Al3NPAs (P3m1), (11-20) surface, 7.3 Å film / HSEsol / IP 5.77 eV
SnGeSb4Se4Te4 (Cm), sheet, 1 layer / r2SCAN+rVV10 (remark: doubtful) / IP 5.03 eV
Al2As3Ga (100) surface (I-4m2, tetragonal), slab thickness = 10.0 Å / DFT-PBEsol / IP 5.22 eV
B2Te5 (100) surface (I4/m, tetragonal), slab thickness = 7.6 Å / revPBE / IP 4.83 eV
Pb5S3SeTe (11-20) surface (R3m, rhombohedral), slab thickness = 4.3 Å / DFT (LDA) / IP 5.05 eV
AlGaO3 (11-20) surface (R3c, rhombohedral), slab thickness = 4.9 Å / DFT-PBEsol / IP 6.85 eV
AlInS3 (Cm, monoclinic), 2D sheet, 3 layers thick / DFT-HSE06 (remark: doubtful) / IP 7.09 eV
SnSO4 (Pnma), sheet, 2 layers / HSE06@PBE / IP 8.84 eV
berndtite (tin disulfide) (P-3m1, trigonal), 2D sheet, 2 layers thick / PBE+D3(BJ) / IP 6.74 eV; vs expt.: SnS2 (P-3m1): ionisation energy = 6.54 eV
As2Ga3N (11-20) surface (P3m1, trigonal), slab thickness = 3.7 Å / DFT-PBE / IP 5.38 eV
Al3As2Ga2P3 (100) surface (Imm2, orthorhombic), slab thickness = 4.0 Å / DFT (LDA) / IP 5.84 eV
In2SeTe (P3m1, trigonal), 2D sheet, 3 layers thick / HSE06@PBE (remark: doubtful) / IP 5.65 eV
AlAs5GaIn3 (010) surface (Cm, monoclinic), slab thickness = 4.2 Å / DFT-PBEsol / IP 5.23 eV
BrFPb (100) surface (P4/nmm, tetragonal), slab thickness = 6.2 Å / HSE06@PBE / IP 6.51 eV
W2SSe3 (Pmc21), sheet, 1 layer / PBE+D3(BJ) (remark: doubtful) / IP 5.34 eV
Sc2AlInN4 (Cm), (010) surface, 4.7 Å film / r2SCAN+D3(BJ)-ATM / IP 4.24 eV
Cd2S2SeZn (100) surface (I-4m2, tetragonal), slab thickness = 6.1 Å / DFT-PBEsol / IP 5.60 eV
hafnium disulfide (HfS2), 2D sheet / DFT-PBE / IP 6.40 eV
beta-germanium nitride (0001) surface, slab thickness = 7.8 Å / HSE06@PBE / IP 6.78 eV
diamond-cubic germanium (111) surface, hydrogen-terminated film, 13.1 Å thick / DFT-PBEsol / IP 4.40 eV
BiSbSe3, 2D sheet / DFT-PBE / IP 5.63 eV
ClFLi2 (11-20) surface (P3m1, trigonal), slab thickness = 7.1 Å / r2SCAN0+D4 / IP 8.87 eV
AsGaInN (11-20) surface (R3m, rhombohedral), slab thickness = 3.6 Å / DFT-r2SCAN / IP 5.46 eV
Al2As2GaP (010) surface (Cm, monoclinic), slab thickness = 6.0 Å / MS2 / IP 5.58 eV
magnesium metavanadate (MgV2O6) (C2/m, monoclinic), (010) slab, slab thickness = 5.2 Å / DFT-PBE / IP 7.62 eV
thortveitite-type cadmium pyroarsenate (110) surface, slab thickness = 11.1 Å / PBE0@PBE / IP 9.02 eV
GeSi (100) surface (Ama2, orthorhombic), hydrogen-terminated film, 3.9 Å thick / PBE0@PBE / IP 5.72 eV
CaMg2Sb2 (10-11) surface (P-3m1, trigonal), slab thickness = 7.1 Å / rSCAN / IP 5.15 eV
CdTe2Zn (11-20) surface (R3m, rhombohedral), slab thickness = 6.6 Å / DFT-PBEsol / IP 5.24 eV
boron nitride (BN) (P-6m2, hexagonal), 2D sheet, 3 layers thick / rev-vdW-DF2 / IP 5.95 eV
quartz (silica) (P3_221, trigonal), (0001) slab, slab thickness = 11.0 Å / MS2 / IP 8.56 eV; vs expt.: SiO2 (amorphous): ionisation energy = 9.4 eV
As2S3, sheet / DFT-PBEsol / IP 5.61 eV